amorphous SiO2 with 4.1 OH per nm², (cyclopentadienyl)tris(dimethylamido)hafnium adsorbed on a full inhibitor layer of trimethoxy(propyl)silane (bound by Si(nPr)(OMe)3 + H* → SiC5H13O2* + CH4O; 2.8 per nm²), 1.45 nm² cell
functional: ωB97M-V//r²SCAN+rVV10
remark: not checked against measurements; one patch of a glass that a learned potential made; the slab has a lower form
non-dissociative adsorption energy (negative if bound): -0.80 eV